First-principles data

Compound; Space group; System; Method; Remark; Result
Mo(CH2CHCHCH2)3 adsorbed on Mo(110) with an O precoverage of 11.4 nm⁻²; -; simulation cell of 1.75 nm² in the surface plane; rev-vdW-DF2; the layer has a lower arrangement that the search missed; "d(C_ads–Mo_surf), shortest 2.29 Å; longest molybdenum-carbon bond length in the adsorbate 2.36 Å; longest intra-adsorbate C-C bond length 1.50 Å"
O-site F dopant in amorphous InGaZnO (In/Ga/Zn = 1/2/1); -; O site with Ga–O = 1.84 Å, Zn–O = 1.92 Å and In–O = 2.10 Å before defect formation; HSE06 (relaxed in HSE06); "a learned potential made the glass; not checked against measurements; one site in one model; one of its charges may have a lower form; includes a lasting rearrangement of the glass"; transition level (+/-) below E_c -0.58 eV
theta-Al2O3; -; substitutional Si on the Al site, charge 0, spin 1/2, on the Al site with 4 O at a mean 1.77 Å, about C1 symmetry, nucleus: O with 3 Al at 1.77 to 1.85 Å, 3.22 Å from the atom with the most spin; DD-PBE0 on HSE06 geometries; this charge is never the stable one; "¹⁷O A_iso -44.9 MHz; ¹⁷O dipolar hyperfine coupling T (A∥ = a_iso + 2T) -4.00 MHz; ¹⁷O quadrupolar coupling constant C_Q 2.88 MHz; spin density integrated over the atom's Voronoi cell 0.037 electrons"
BPSG with an atomic ratio B:P:Si = 3:2:14 (modeled as Si28B6P4O75); -; reaction P-O + HCl → P-Cl + H-O of one molecule with one P-O bond, at one 1.56 Å bond chosen for a low-energy saddle point, where the P under attack has 4 O neighbours and the leaving O has 1 P and 1 Si, its other bond lying at 134° to this one; PBE0-D3(BJ) on r2SCAN+rVV10 geometries; "the same calculation in r2SCAN+rVV10 missed its lab check on reaction energies; the glass is a bond-switching model"; energy of reaction from the separated gas molecule and glass, negative when energetically favored 0.69 eV
HfO2; Pca21; C on O's site, on the O site with 4 Hf neighbours at a mean 2.18 Å, net spin 0 μB at charge +2 and 1 μB at charge +1, in a metastable form at charge +2; HSE06 + one-dimensional multiphonon theory; "other routes probably dominate; depends on where the coupling is taken; such values missed their lab check badly, and real capture can be far faster"; "direct nonradiative multiphonon electron capture cross section at room temperature, initial charge state +2 9.6e-22 cm²; direct nonradiative multiphonon electron capture cross section at T = 150 K, initial charge state +2 3.7e-23 cm²; direct nonradiative multiphonon electron capture cross section at T = 450 K, initial charge state +2 1.9e-20 cm²; direct multiphonon rate coefficient for electron capture at room temperature into the defect with initial charge q = +2 8.1e-15 cm³/s; apparent activation energy for thermally activated electron capture, from σ_n(T) near 300 K, capture at charge +2 0.17 eV"
aqueous conversion of [Fe(C5H7O2)2(H2O)2]⁺ (octahedral, sextet, ligand bound by 4 carbonyl O) to [Fe(C5H7O2)2(H2O)]⁺ (trigonal bipyramidal, sextet, ligand bound by 4 carbonyl O); -; "balanced by liquid water; ligand, in any protonation state: acetylacetonate"; LC-ωPBE-D3(BJ)/SMD//B3LYP-D4 with no outer waters; not checked against measurements; standard Gibbs energy difference (products − reactants) at 25 °C 18.1 kJ mol⁻¹
amorphous In-Ga-Zn oxide (In:Ga:Zn = 1:1:2); -; "O atom (neighbours Ga at 1.94 Å (which has 4 O), Zn at 2.00 Å (4 O), Zn at 2.02 Å (3 O), Zn at 2.04 Å (4 O); 2.5 Å from the defect) at an O vacancy (charge 0; the missing O was bonded to 2 In and 2 Zn; nearest metals Zn at 1.6 Å, In at 1.9 Å, In at 2.4 Å, Zn at 2.6 Å and Ga at 3.3 Å), 1 eV broadening, energy scale calibrated to ZnO's measured peak"; r2SCAN with a full core hole; "such values missed their lab check; a learned potential made the glass"; "onset energy of the oxygen K-edge NEXAFS spectrum at the 0.25 Mb level 532.45 eV; absorption-weighted mean photon energy ⟨E⟩ at the O K edge from 528 to 548 eV 538.57 eV; E_peak (O K-edge XAS, peak 1 of 2) 534.5 eV; absorption peak position E_peak at the O K edge (peak 2 of 2) 544.8 eV"
zinc and hafnium co-doped zinc blende Al0.75Sc0.25N, 2.08 at.% Zn and 2.08 at.% Hf on the cation sublattice; -; cell and ions relaxed to zero stress, single Al34Sc12HfZnN48 SQS cell; DFT-PBEsol; not checked against measurements; total energy difference with respect to the wurtzite phase 98.3 meV per formula unit